First-principles data

crystal, symmetry, functional, result
YInAs₂O₈, "I4̄m2, No. 119", r2SCAN shifted to the HSE06 gap, long-wavelength limit of the optical refractive index n∞ 1.83; ε∞ 3.37; refractive index at a wavelength of 589 nm 1.86; long-wavelength birefringence 0.101; refractive-index anisotropy at 589 nm 0.105; νd 45
InBiNa₂Te₄, "P2/m, No. 10", r2SCAN shifted to the HSE06 gap + SOC, long-wavelength limit of the optical refractive index n∞ 3.53; ε∞ 12.5; refractive index at a wavelength of 589 nm 3.55; long-wavelength birefringence 0.479; refractive-index anisotropy at 589 nm 0.272; photon energy at which the direct absorption coefficient reaches 1 μm⁻¹ 1.25 eV
C12H14MoO3Si, P-1, r2SCAN+rVV10 shifted to the HSE06 gap, long-wavelength limit of the optical refractive index n∞ 1.88; ε∞ 3.53; refractive index at a wavelength of 589 nm 1.96; long-wavelength birefringence 0.096; refractive-index anisotropy at 589 nm 0.154; νd 14
Ba4P2O, Cmce, r2SCAN+rVV10 shifted to the HSE06 gap, long-wavelength limit of the optical refractive index n∞ 2.64; ε∞ 6.97; refractive index at a wavelength of 589 nm 3.18; long-wavelength birefringence 0.172; refractive-index anisotropy at 589 nm 0.313; photon energy at which the direct absorption coefficient reaches 1 μm⁻¹ 1.66 eV
ordered Mg₀.₅Hg₀.₅Se, "P1, No. 1", r2SCAN+rVV10 shifted to the HSE06 gap, long-wavelength limit of the optical refractive index n∞ 2.61; ε∞ 6.80; refractive index at a wavelength of 589 nm 3.00; long-wavelength birefringence 0.393; refractive-index anisotropy at 589 nm 0.506; photon energy at which the direct absorption coefficient reaches 1 μm⁻¹ 1.82 eV
NbSeS, "R3m, No. 160", r2SCAN+rVV10 shifted to the HSE06 gap, long-wavelength limit of the optical refractive index n∞ 4.46; ε∞ 19.9; refractive index at a wavelength of 589 nm 2.95; long-wavelength birefringence 1.860; refractive-index anisotropy at 589 nm 0.577; photon energy at which the direct absorption coefficient reaches 1 μm⁻¹ 0.70 eV
Bi₂Sr₂O₂Te₃, "C2/m, No. 12", r2SCAN+rVV10 shifted to the HSE06 gap, long-wavelength limit of the optical refractive index n∞ 3.49; ε∞ 12.2; refractive index at a wavelength of 589 nm 5.24; long-wavelength birefringence 1.363; refractive-index anisotropy at 589 nm 3.416; photon energy at which the direct absorption coefficient reaches 1 μm⁻¹ 1.74 eV
FrAsTeO₆, "P312, No. 149", r2SCAN shifted to the HSE06 gap, long-wavelength limit of the optical refractive index n∞ 1.75; ε∞ 3.06; refractive index at a wavelength of 589 nm 1.77; long-wavelength birefringence 0.054; refractive-index anisotropy at 589 nm 0.058; νd 45
ZrInLiS₄, "Imma, No. 74", r2SCAN shifted to the HSE06 gap, long-wavelength limit of the optical refractive index n∞ 2.57; ε∞ 6.60; refractive index at a wavelength of 589 nm 2.93; long-wavelength birefringence 0.158; refractive-index anisotropy at 589 nm 0.387; photon energy at which the direct absorption coefficient reaches 1 μm⁻¹ 2.21 eV
InSbO₄, "P2₁/c, No. 14", r2SCAN shifted to the HSE06 gap, long-wavelength limit of the optical refractive index n∞ 1.97; ε∞ 3.88; refractive index at a wavelength of 589 nm 2.02; long-wavelength birefringence 0.027; refractive-index anisotropy at 589 nm 0.023; νd 25
KLiCdO2, C2/m, r2SCAN shifted to the HSE06 gap, long-wavelength limit of the optical refractive index n∞ 1.84; ε∞ 3.39; refractive index at a wavelength of 589 nm 1.93; long-wavelength birefringence 0.114; refractive-index anisotropy at 589 nm 0.154; photon energy at which the direct absorption coefficient reaches 1 μm⁻¹ 2.68 eV
TaLi₃S₄, "P4̄3m, No. 215", r2SCAN+rVV10 shifted to the HSE06 gap, long-wavelength limit of the optical refractive index n∞ 1.92; ε∞ 3.67; refractive index at a wavelength of 589 nm 1.99; νd 18; photon energy at which the direct absorption coefficient reaches 1 μm⁻¹ 4.49 eV; computed absorption onset energy minus bandgap 0.32 eV
Ba2N2Te, C2/m, r2SCAN+rVV10 shifted to the HSE06 gap, long-wavelength limit of the optical refractive index n∞ 2.70; ε∞ 7.27; refractive index at a wavelength of 589 nm 2.58; long-wavelength birefringence 0.781; refractive-index anisotropy at 589 nm 0.083; photon energy at which the direct absorption coefficient reaches 1 μm⁻¹ 1.48 eV
K4Na2BiP, P-6m2, r2SCAN+rVV10 shifted to the HSE06 gap, long-wavelength limit of the optical refractive index n∞ 2.68; ε∞ 7.19; refractive index at a wavelength of 589 nm 3.42; long-wavelength birefringence 0.118; refractive-index anisotropy at 589 nm 0.334; photon energy at which the direct absorption coefficient reaches 1 μm⁻¹ 0.86 eV
La2O2(CO3), Ama2, r2SCAN shifted to the HSE06 gap, long-wavelength limit of the optical refractive index n∞ 1.86; ε∞ 3.46; refractive index at a wavelength of 589 nm 1.89; long-wavelength birefringence 0.062; refractive-index anisotropy at 589 nm 0.064; νd 45
FeCdK₂O₄, "I4̄, No. 82", r2SCAN+U shifted to the HSE06 gap, long-wavelength limit of the optical refractive index n∞ 1.96; ε∞ 3.85; refractive index at a wavelength of 589 nm 2.11; long-wavelength birefringence 0.230; refractive-index anisotropy at 589 nm 0.303; photon energy at which the direct absorption coefficient reaches 1 μm⁻¹ 2.67 eV
C₂₀H₁₈I₂N₂O₆Pd, "P1̄, No. 2", r2SCAN+rVV10 shifted to the HSE06 gap, long-wavelength limit of the optical refractive index n∞ 1.86; ε∞ 3.45; refractive index at a wavelength of 589 nm 1.94; long-wavelength birefringence 0.469; refractive-index anisotropy at 589 nm 0.554; νd 14
Tl2Ta2(HP5O16)(PO4)2, P21/m, r2SCAN shifted to the HSE06 gap, long-wavelength limit of the optical refractive index n∞ 1.74; ε∞ 3.02; refractive index at a wavelength of 589 nm 1.77; long-wavelength birefringence 0.021; refractive-index anisotropy at 589 nm 0.024; νd 33
CoFeBrCl4, C2/m, r2SCAN+U+rVV10 shifted to the HSE06 gap, long-wavelength limit of the optical refractive index n∞ 1.88; ε∞ 3.55; refractive index at a wavelength of 589 nm 2.03; long-wavelength birefringence 0.113; refractive-index anisotropy at 589 nm 0.191; photon energy at which the direct absorption coefficient reaches 1 μm⁻¹ 2.39 eV
MnMgBaS₃, "Cmcm, No. 63", r2SCAN shifted to the HSE06 gap, long-wavelength limit of the optical refractive index n∞ 2.25; ε∞ 5.07; refractive index at a wavelength of 589 nm 2.35; long-wavelength birefringence 0.041; refractive-index anisotropy at 589 nm 0.055; νd 16
BiMg₂Cs₂Sb, "P4mm, No. 99", r2SCAN shifted to the HSE06 gap + SOC, long-wavelength limit of the optical refractive index n∞ 2.83; ε∞ 8.03; refractive index at a wavelength of 589 nm 3.49; long-wavelength birefringence 0.149; refractive-index anisotropy at 589 nm 0.248; photon energy at which the direct absorption coefficient reaches 1 μm⁻¹ 1.41 eV
Li₃InAs₂O₈, "C2/m, No. 12", r2SCAN shifted to the HSE06 gap, long-wavelength limit of the optical refractive index n∞ 1.76; ε∞ 3.09; refractive index at a wavelength of 589 nm 1.78; long-wavelength birefringence 0.038; refractive-index anisotropy at 589 nm 0.037; νd 47
C5H5N3OS, P21/c, r2SCAN+rVV10 shifted to the HSE06 gap, long-wavelength limit of the optical refractive index n∞ 1.78; ε∞ 3.16; refractive index at a wavelength of 589 nm 1.82; long-wavelength birefringence 0.411; refractive-index anisotropy at 589 nm 0.455; νd 25
C₁₆H₂₆N₂O₇, "P1, No. 1", r2SCAN+rVV10 shifted to the HSE06 gap, long-wavelength limit of the optical refractive index n∞ 1.62; ε∞ 2.64; refractive index at a wavelength of 589 nm 1.64; long-wavelength birefringence 0.122; refractive-index anisotropy at 589 nm 0.134; νd 46
CuCaBaF₇, "P2₁/c, No. 14", r2SCAN shifted to the HSE06 gap, long-wavelength limit of the optical refractive index n∞ 1.60; ε∞ 2.56; refractive index at a wavelength of 589 nm 1.63; long-wavelength birefringence 0.034; refractive-index anisotropy at 589 nm 0.040; νd 24
CaTiWP₃O₁₂, "Cc, No. 9", r2SCAN+U shifted to the HSE06 gap, long-wavelength limit of the optical refractive index n∞ 1.78; ε∞ 3.17; refractive index at a wavelength of 589 nm 1.90; long-wavelength birefringence 0.070; refractive-index anisotropy at 589 nm 0.113; photon energy at which the direct absorption coefficient reaches 1 μm⁻¹ 2.07 eV
YVO3, Imma, r2SCAN+U shifted to the HSE06 gap, long-wavelength limit of the optical refractive index n∞ 2.21; ε∞ 4.86; refractive index at a wavelength of 589 nm 2.35; long-wavelength birefringence 0.247; refractive-index anisotropy at 589 nm 0.401; photon energy at which the direct absorption coefficient reaches 1 μm⁻¹ 2.74 eV
Rb4HgBi2, R-3m, r2SCAN shifted to the HSE06 gap + SOC, long-wavelength limit of the optical refractive index n∞ 2.59; ε∞ 6.73; refractive index at a wavelength of 589 nm 3.23; long-wavelength birefringence 0.802; refractive-index anisotropy at 589 nm 1.877; photon energy at which the direct absorption coefficient reaches 1 μm⁻¹ 1.12 eV
Na₃As, "Fm3̄m, No. 225", r2SCAN shifted to the HSE06 gap, long-wavelength limit of the optical refractive index n∞ 2.82; ε∞ 7.95; refractive index at a wavelength of 589 nm 3.20; photon energy at which the direct absorption coefficient reaches 1 μm⁻¹ 0.92 eV; computed absorption onset energy minus bandgap 0.05 eV; photon energy at which the direct absorption coefficient reaches 10 μm⁻¹ 2.37 eV
Na3TmCl6, R-3, r2SCAN+rVV10 shifted to the HSE06 gap, long-wavelength limit of the optical refractive index n∞ 1.64; ε∞ 2.70; refractive index at a wavelength of 589 nm 1.67; long-wavelength birefringence 0.011; refractive-index anisotropy at 589 nm 0.012; νd 43
C₆H₅O₃N, "P2₁/m, No. 11", r2SCAN+rVV10 shifted to the HSE06 gap, long-wavelength limit of the optical refractive index n∞ 1.81; ε∞ 3.26; refractive index at a wavelength of 589 nm 1.87; long-wavelength birefringence 0.521; refractive-index anisotropy at 589 nm 0.603; νd 16
SrLa2H8, Immm, r2SCAN shifted to the HSE06 gap, long-wavelength limit of the optical refractive index n∞ 2.38; ε∞ 5.67; refractive index at a wavelength of 589 nm 2.59; long-wavelength birefringence 0.091; refractive-index anisotropy at 589 nm 0.138; photon energy at which the direct absorption coefficient reaches 1 μm⁻¹ 2.93 eV